LiCrVO4 [Imma] | hybrid DFT (HSE06) | theoretical direct gap E$_g$^dir 2.73 eV
Eu$_2$GeI$_6$ [P-31m] | r2SCAN+rVV10 | Eu-projected spin moment magnitude from a calculation with spin-orbit coupling 6.90 Bohr magnetons | net spin magnetisation including spin-orbit coupling 13.96 μB per formula unit